Calculated properties

HISS gives an O vacancy with added Cl near the interface of amorphous SiO2 on amorphous InGaZnO4 (model 2) (1.7 Å into the amorphous SiO2 from interface 1) (remark: one site in one model; shallow levels aren't counted; a nearby site is lower; a lower state of another sort isn't counted) a Fermi-level-independent charge state in the band gap of amorphous InGaZnO4 of 1 e.